Task: estimate the r²SCAN result for ZrGe2SiO8 (Imm2) (at 4 GPa).
Answer: hole mass (harmonic mean over directions) 1.527 m_e

Q: What does PBEsol+D3(BJ) give for Zn2InAl3O8 (Cm) (+2% uniaxial strain along [100]) (remark: doubtful)?
A: The hole mass (harmonic mean over directions) is 2.132 m_e.